Ca2PdCu4Ge3 (space group P-4m2); r²SCAN; theoretical band gap 0.00 eV